{"compound": "hydrogen-covered germanium (001) 2×1 surface", "system": "reaction Si(SiH3)4(g) + H* → Si(SiH3)3* + SiH4(g) (exchange with a surface group; the two bonds swap partners) at a surface Ge atom, periodic surface cell, 2.56 nm²", "method": "ωB97M-V//r2SCAN+rVV10", "remark": "not checked against measurements", "adsorption energy before reaction, E(adsorbed) − E(separated) [eV]": -0.72, "reaction energy with both reactants and products at infinite separation [eV]": -0.89}
{"compound": "(10-10) surface of β-Si3N4 covered with NH2 (4.5 nm⁻²) and NH (4.5 nm⁻²)", "system": "reaction N-H* + WF6 → N-WF5* + HF (first ligand exchange), slab area 1.32 nm² per cell", "method": "rev-vdW-DF2//r2SCAN+rVV10", "remark": "not checked against measurements; includes a rearrangement of the surface; other bonds change too", "E(pre-reaction complex) − E(surface) − E(gas-phase reactant) [eV]": -1.04}
{"compound": "clean Si(111) 2×2 surface with Si adatoms", "system": "reaction P(SiH3)3(g) → P(SiH3)2* + SiH3* (dissociative adsorption; P(SiH3)2 goes to the Si adatom and SiH3 to the Si rest atom) at an adatom and the nearest rest atom (bare Si and bare Si), periodic surface cell, 1.54 nm²", "method": "RPBE//r2SCAN+rVV10", "remark": "not checked against measurements; the surface has already gained unpaired spins", "adsorption energy before reaction, E(adsorbed) − E(separated) [eV]": 0.26}
{"compound": "fluorinated alpha-Al2O3(0001), 15.3 F/nm²", "system": "ligand transfer F* + SiCl4 → Cl* + SiFCl3, which hands Cl to a top Al atom (originally bonded to 3 O and 3 F; already with 2 Cl in place of as many F), 1.37 nm^2 surface supercell", "method": "r2SCAN+rVV10", "remark": "not checked against measurements", "E_ads of the reactant prior to reaction (more negative = stronger binding) [eV]": -0.35}
{"compound": "bare a-HfO2", "system": "ligand transfer O* + BF3 → O-BF2* + F*, which hands F to a top Hf atom (originally bonded to 5 O), 1.19 nm^2 surface supercell", "method": "rev-vdW-DF2//r2SCAN+rVV10", "remark": "not checked against measurements; a ligand has nearly transferred in the adsorbed state; one patch of a glass that a learned potential made", "E_ads of the reactant prior to reaction (more negative = stronger binding) [eV]": -2.05}
{"compound": "bare A face of InP(111) reconstructed with 2×2 periodicity", "system": "reaction CBr4(g) → CBr3* + Br* (dissociative adsorption; CBr3 goes to the P atom and Br to the In atom) at two bonded surface atoms (bare In and bare P), periodic surface cell, 1.80 nm²", "method": "r2SCAN+rVV10", "remark": "not checked against measurements", "adsorption energy before reaction, E(adsorbed) − E(separated) [eV]": -0.61, "E(product) − E(separated reactants) [eV]": -1.35}
{"compound": "α-cristobalite SiO2(101) with 4.9 single silanols per nm²", "system": "reaction O-AlMeCl* + N2O → O-AlCl(OMe)* + N2 (oxidant's insertion; following O-H* + AlMe2Cl → O-AlMeCl* + CH4; the grafted Al is bonded to one O and one OH of the surface), 1.63 nm² cell", "method": "RPBE//r2SCAN+rVV10", "remark": "not checked against measurements", "E(pre-reaction complex) − E(surface) − E(gas-phase reactant) [eV]": 0.04, "E_rxn (non-interacting reactants to non-interacting products) [eV]": -2.99, "reaction energy from isolated reactants to adsorbed products (before desorption) [eV]": -2.88, "energy change on desorption of the product molecule (adsorbed → gas) [eV]": -0.11}
{"compound": "clean GaN(10-10) surface", "system": "reaction N2H4(g) → N2H3* + H* (dissociative adsorption; N2H3 goes to the Ga atom and H to the N atom) at two top atoms that face each other across a trough (bare Ga and bare N), periodic surface cell, 1.32 nm²", "method": "RPBE//r2SCAN+rVV10", "remark": "not checked against measurements", "adsorption energy before reaction, E(adsorbed) − E(separated) [eV]": -1.23, "E(product) − E(separated reactants) [eV]": -1.67}